| Formula | Symmetry | Functional | Result |
|---|---|---|---|
| strontium carbide | P2, monoclinic | GGA-PBEsol | computed band-gap energy 0.08 eV |
| W3Al8 | C2/m | r²SCAN | mean atomic volume 14.9 A^3/atom |
| SnOHBr | C2/m, monoclinic | r2SCAN+rVV10 | density ρ 4.88 g cm⁻³; decomposition energy (negative if stable) 6 meV/atom; cohesive energy of the solid 3.61 eV atom⁻¹ |
| Ni$_{3}$In$_{2}$Bi$_{5}$ intermetallic | P2/m, monoclinic | r2SCAN+rVV10 | mean atomic volume 24.9 A^3/atom |